a-Hf0.53Zr0.34Ti0.13Ox was studied in r2SCAN+rVV10 (remark: a learned potential made the glass), where its harmonic specific heat at 500 K equals 0.407 J/(g K) and its harmonic specific heat at 600 K equals 0.421 J/(g K).
amorphous Ge36As30Te34 was studied in r2SCAN+rVV10 (remark: a learned potential made the glass), where its harmonic specific heat at 500 K equals 0.267 J/(g K) and its harmonic specific heat at 600 K equals 0.268 J/(g K).
amorphous Ta65Sc35 oxide was studied in r2SCAN+rVV10 (remark: a learned potential made the glass), where its harmonic specific heat at 500 K equals 0.413 J/(g K) and its harmonic specific heat at 600 K equals 0.428 J/(g K).
Within r2SCAN+rVV10, a-Sn0.49In0.31Al0.2O1.75 (remark: a learned potential made the glass) is found to have a harmonic specific heat at 100 K of 0.163 J/(g K), a harmonic specific heat at 150 K of 0.246 J/(g K), a harmonic specific heat at 200 K of 0.312 J/(g K), a harmonic specific heat at 250 K of 0.363 J/(g K), a harmonic specific heat at 300 K of 0.400 J/(g K) and a harmonic specific heat at 400 K of 0.449 J/(g K).